- β-Si$_{3}$N$_{4}$(0001), surface coverage 6.0 NH$_{2}$ nm⁻² and 6.0 NH nm⁻², reaction N-H* + Si2H6 → N-SiH3* + SiH4 (first ligand exchange), 1.50 nm² surface cell: r²SCAN+rVV10 net charge of the reacting N atom from Bader analysis of the transition state -1.84 e, net charge of the reacting H atom from Bader analysis of the transition state 0.40 e
- Mo (110), bare, reaction C6H6N* + H2 → aniline + H* at a full inhibitor layer of aniline (bound by aniline → C6H6N* + ½ H2; 2.6 per nm²), 1.54 nm² supercell: r²SCAN+rVV10 q$_{B}$(reacting N, TS) from Bader charge analysis -1.10 e
- Cu$_{2}$O(100) surface bearing 5.6 bridging OH groups per nm², representing the native oxide of copper, reaction [C4H12NSi]* + Ru(tmm)(CO)3 → [C4H12NSi]Ru(tmm)(CO)2* + CO (Ru(tmm)(CO)3 = tricarbonyl(trimethylenemethane)ruthenium) at a full inhibitor layer of bis(dimethylamino)dimethylsilane (bound by SiMe2(NMe2)2 + H* → SiC4H12N* + C2H7N; 1.4 per nm²), less one molecule per cell,, 1.43 nm² supercell: r²SCAN+rVV10 (remark: an unconfirmed saddle) q$_{B}$(reacting N, TS) from Bader charge analysis -1.44 e, q$_{B}$(reacting Ru, TS) from Bader charge analysis 0.87 e, q$_{B}$(reacting C, TS) from Bader charge analysis 1.11 e
- AlN(0001) slab in which three of every four top aluminum atoms carry NH$_{2}$ and the fourth carries NH$_{3}$, reaction N-H* + Mo(cht)(CO)3 → N-Mo(CO)3(cht·H)* (Mo(cht)(CO)3 = tricarbonyl(cycloheptatriene)molybdenum), 1.00 nm² supercell: r²SCAN+rVV10 (remark: the polar slab has an unscreened field) q$_{B}$(reacting N, TS) from Bader charge analysis -1.48 e, q$_{B}$(reacting H, TS) from Bader charge analysis 0.25 e, q$_{B}$(reacting Mo, TS) from Bader charge analysis 1.41 e, q$_{B}$(reacting C, TS) from Bader charge analysis -0.11 e
- Cu (111), bare, reaction [C6H4N3]* + Ru(tmm)(CO)3 → [C6H4N3]Ru(tmm)(CO)2* + CO (Ru(tmm)(CO)3 = tricarbonyl(trimethylenemethane)ruthenium) at a full inhibitor layer of benzotriazole (bound by benzotriazole → C6H4N3* + ½ H2; 4.7 per nm²), less one molecule per cell,, 1.48 nm² supercell: r²SCAN+rVV10 q$_{B}$(reacting N, TS) from Bader charge analysis -0.72 e, q$_{B}$(reacting Ru, TS) from Bader charge analysis 0.95 e, q$_{B}$(reacting C, TS) from Bader charge analysis 0.97 e
- amorphous Ta$_{2}$O$_{5}$ with 4.7×10¹⁴ OH/cm², reaction [C6H5N]H* + MoO2Cl2 → [C6H5N]MoOCl2(OH)* at a full inhibitor layer of aniline (bound by aniline + OH* → C6H6N* + H2O; 3.9 per nm²), 1.27 nm² supercell: r²SCAN+rVV10 (remark: one patch of a glass that a learned potential made; the slab has a lower form) q$_{B}$(reacting N, TS) from Bader charge analysis -1.43 e, q$_{B}$(reacting H, TS) from Bader charge analysis 0.56 e, q$_{B}$(reacting Mo, TS) from Bader charge analysis 2.26 e, q$_{B}$(reacting O, TS) from Bader charge analysis -0.97 e
- hydroxylated monoclinic ZrO$_{2}$ ($\bar{1}$11) surface with a bridging OH density of 4.5 nm⁻², reaction [C6H6N]* + Ru(tmm)(CO)3 → [C6H6N]Ru(tmm)(CO)2* + CO (Ru(tmm)(CO)3 = tricarbonyl(trimethylenemethane)ruthenium) at a full inhibitor layer of aniline (bound by aniline + OH* → C6H6N* + H2O; 2.3 per nm²), less one molecule per cell,, 1.33 nm² supercell: r²SCAN+rVV10 (remark: an unconfirmed saddle) q$_{B}$(reacting N, TS) from Bader charge analysis -1.28 e, q$_{B}$(reacting Ru, TS) from Bader charge analysis 0.84 e, q$_{B}$(reacting C, TS) from Bader charge analysis 1.05 e
- methylated amorphous SiO$_{2}$ with 2.8 Si-CH$_{3}$/nm² and 1.4 OH/nm² (model of SiOCH), reaction [C4H12NSi]* + Ru(dmbd)(CO)3 → [C4H12NSi]Ru(dmbd)(CO)2* + CO (Ru(dmbd)(CO)3 = tricarbonyl(2,3-dimethylbutadiene)ruthenium) at a full inhibitor layer of bis(dimethylamino)dimethylsilane (bound by SiMe2(NMe2)2 + H* → SiC4H12N* + C2H7N; 0.7 per nm²), 1.45 nm² supercell: r²SCAN+rVV10 (remark: an unconfirmed saddle; one patch of a glass that a learned potential made; the slab may have a lower form) q$_{B}$(reacting N, TS) from Bader charge analysis -1.46 e, q$_{B}$(reacting Ru, TS) from Bader charge analysis 0.86 e, q$_{B}$(reacting C, TS) from Bader charge analysis 1.04 e
- aminated monoclinic HfO$_{2}$ (001), bearing 3.8 bridging NH$_{2}$ per nm² and 3.8 bridging OH per nm², etch step *Hf + *NH2 + HCl(g) + H2O(g) → *Hf-Cl + H2O(g) + NH3(g) (HCl turning NH2 into NH3, with H2O as the proton's relay), 1.06 nm² surface cell: r²SCAN+rVV10 (remark: the surface is metastable, as it has a lower form) Bader charge of the reacting N atom in the activated complex -1.37 e, Bader charge of the reacting Cl atom in the activated complex -0.57 e, Bader charge of the reacting O atom in the activated complex -1.15 e
- amorphous TiO$_{2}$ with 4.1×10¹⁴ OH/cm², reaction [C4H12NSi]* + Ru(tmm)(CO)3 → [C4H12NSi]Ru(tmm)(CO)2* + CO (Ru(tmm)(CO)3 = tricarbonyl(trimethylenemethane)ruthenium) at a full inhibitor layer of bis(dimethylamino)dimethylsilane (bound by SiMe2(NMe2)2 + H* → SiC4H12N* + C2H7N; 2.0 per nm²), 1.46 nm² supercell: r²SCAN+rVV10 (remark: an unconfirmed saddle; one patch of a glass that a learned potential made) q$_{B}$(reacting N, TS) from Bader charge analysis -1.46 e, q$_{B}$(reacting Ru, TS) from Bader charge analysis 0.87 e, q$_{B}$(reacting C, TS) from Bader charge analysis 1.13 e
- W (110), bare, reaction C6H6N* + H2 → aniline + H* at a full inhibitor layer of aniline (bound by aniline → C6H6N* + ½ H2; 2.0 per nm²), 1.48 nm² supercell: r²SCAN+rVV10 (remark: the saddle covers only part of the step) q$_{B}$(reacting N, TS) from Bader charge analysis -1.18 e
- pristine TiN(100), reaction Mo(MeCp)(CO)2(NO) → O* + C8H7MoNO2* (Mo(MeCp)(CO)2(NO) = dicarbonyl(methylcyclopentadienyl)(nitrosyl)molybdenum) at a full inhibitor layer of bis(dimethylamino)dimethylsilane (bound by SiMe2(NMe2)2 → SiC4H12N* + C2H6N*; 1.1 per nm²), less one molecule per cell,, 1.78 nm² supercell: r²SCAN+rVV10 (remark: an unconfirmed saddle; its electronic state is in doubt) q$_{B}$(reacting N, TS) from Bader charge analysis -0.82 e, q$_{B}$(reacting O, TS) from Bader charge analysis -0.81 e
- clean GaN(000-1)-2×2 with Ga adatoms, reaction C3H8(g) → CH(CH3)2* + H* (dissociative adsorption; CH(CH3)2 goes to the Ga adatom and H to the N rest atom) at an adatom and the nearest rest atom (bare Ga and bare N), 1.05 nm² cell: r²SCAN+rVV10 net charge of the reacting N atom from Bader analysis of the transition state -1.56 e, net charge of the reacting Ga atom from Bader analysis of the transition state 1.50 e, net charge of the reacting C atom from Bader analysis of the transition state -0.31 e, net charge of the reacting H atom from Bader analysis of the transition state 0.37 e
- bare Ru(0001), reaction [C6H5N]H* + Ru(dmpd)2 → [C6H5N]Ru(dmpd)* + Hdmpd (Ru(dmpd)2 = bis(2,4-dimethylpentadienyl)ruthenium) at a full inhibitor layer of aniline (bound by aniline → C6H6N* + ½ H2; 1.9 per nm²), 1.57 nm² cell: r²SCAN+rVV10 (remark: a spectator ligand has slipped on or left its metal) q$_{B}$(reacting N, TS) from Bader charge analysis -1.16 e, q$_{B}$(reacting H, TS) from Bader charge analysis 0.28 e, q$_{B}$(reacting Ru, TS) from Bader charge analysis 0.85 e, q$_{B}$(reacting C, TS) from Bader charge analysis -0.24 e
- amorphous Al$_{2}$O$_{3}$ with 7.2×10¹⁴ OH/cm², reaction C6H6N* + H2 → aniline + H* at a full inhibitor layer of aniline (bound by aniline + OH* → C6H6N* + H2O; 4.5 per nm²), 1.11 nm² supercell: r²SCAN+rVV10 (remark: one patch of a glass that a learned potential made; the slab has a lower form) q$_{B}$(reacting N, TS) from Bader charge analysis -1.41 e
- H-covered 2×2 InN(0001) with adsorbed N adatoms, reaction H(g) + H* → H2(g) (abstraction by a radical) at a surface N adatom, 1.30 nm² surface cell: r²SCAN+rVV10 net charge of the reacting N atom from Bader analysis of the transition state -1.13 e